DFT results

amorphous InGaZnO₄ (a-InGaZnO₄), H atom (neighbours Zn at 1.80 Å (which has 4 O), Zn at 1.88 Å (3 O), In at 2.06 Å (4 O); nearest O at 2.61 and 2.76 Å) at an O vacancy holding one H (charge +1; as H on metal; the missing O was bonded to 1 In and 3 Zn; nearest metals Zn at 1.9 Å, Zn at 2.0 Å, In at 2.0 Å, Zn at 2.8 Å and Zn at 3.3 Å)
functional: DFT-r2SCAN
remark: such values missed their lab check, which had only other elements; a learned potential made the glass; includes a lasting rearrangement of the glass
C_Q(²H): -0.034 MHz
ηQ: 0.33